Calculated properties

## TaW2S6, ultrathin sheet
DFT (PBEsol) results
remark: doubtful: the cell and its end members may not have kept one structure
mixing enthalpy ΔH_mix with respect to WS2 and TaS2 in the same 2D structure: 13.22 meV/atom